{"compound": "ZnCaSi2N4", "space_group": "I-4", "method": "PET-MAD-S 1.6 (machine-learned potential)", "c44 [GPa]": 135.4, "Poisson's ratio ν_H in the Hill approximation": 0.280, "isotropic aggregate V_P [km/s]": 8.310, "isotropic aggregate V_S [km/s]": 4.593, "Debye temperature from elastic wave velocities [K]": 680.0}
{"compound": "ZrTaB4", "space_group": "P6/mmm", "method": "PET-OMAD-S (machine-learned potential)", "c44 [GPa]": 234.2, "Poisson's ratio ν_H in the Hill approximation": 0.160, "isotropic aggregate V_P [km/s]": 7.362, "isotropic aggregate V_S [km/s]": 4.684, "Debye temperature from elastic wave velocities [K]": 724.6}
{"compound": "Al3CoSc3Ge2", "space_group": "P-62m", "method": "MACE-MPA-0 (machine-learned potential)", "c44 [GPa]": 89.07, "Poisson's ratio ν_H in the Hill approximation": 0.244, "isotropic aggregate V_P [km/s]": 6.596, "isotropic aggregate V_S [km/s]": 3.837, "Debye temperature from elastic wave velocities [K]": 494.6}
{"compound": "AgCa2LiCl6", "space_group": "R3", "method": "PET-MAD-S 1.6 (machine-learned potential)", "c44 [GPa]": 13.60, "Poisson's ratio ν_H in the Hill approximation": 0.342, "isotropic aggregate V_P [km/s]": 4.178, "isotropic aggregate V_S [km/s]": 2.048, "Debye temperature from elastic wave velocities [K]": 235.5}
{"compound": "NbWCuAl3", "space_group": "R3m", "method": "PET-OMAD-S (machine-learned potential)", "c44 [GPa]": 93.98, "Poisson's ratio ν_H in the Hill approximation": 0.247, "isotropic aggregate V_P [km/s]": 6.046, "isotropic aggregate V_S [km/s]": 3.505, "Debye temperature from elastic wave velocities [K]": 477.1}
{"compound": "AuCuBr6", "space_group": "R-3", "method": "PBEsol", "c44 [GPa]": 11.10, "Poisson's ratio ν_H in the Hill approximation": 0.325, "isotropic aggregate V_P [km/s]": 2.318, "isotropic aggregate V_S [km/s]": 1.179, "Debye temperature from elastic wave velocities [K]": 132.8}
{"compound": "V2Cu3Zn", "space_group": "P4/mmm", "method": "PET-OMAD-S (machine-learned potential)", "c44 [GPa]": 108.2, "Poisson's ratio ν_H in the Hill approximation": 0.344, "isotropic aggregate V_P [km/s]": 5.279, "isotropic aggregate V_S [km/s]": 2.572, "Debye temperature from elastic wave velocities [K]": 374.6}
{"compound": "Ge3C", "space_group": "P-3m1", "method": "PET-OMat-S (machine-learned potential)", "c44 [GPa]": 41.11, "Poisson's ratio ν_H in the Hill approximation": 0.234, "isotropic aggregate V_P [km/s]": 4.905, "isotropic aggregate V_S [km/s]": 2.891, "Debye temperature from elastic wave velocities [K]": 364.1}